## GaPbTe in R3̄m, -1% biaxial strain in the (0001) plane
rev-vdW-DF2 results
DOS within ~0.2 eV of EF: 0.533 states/eV per atom
energy difference ΔE with respect to the unstrained lattice: 1.323 meV atom⁻¹
mean in-plane stress (negative in compression): -0.609 GPa